Ga₃Al₃P₄Sb₂ (Pmm2, #25) by HSE06@PBE -> calculated max. energy gap near EF 1.352 eV, calculated E_LUMO − E_HOMO 1.352 eV
Ti2TaWN2 (P4mm) by GGA-PBEsol -> average DOS within approximately ±0.4 eV of the Fermi level 0.768 states/eV per atom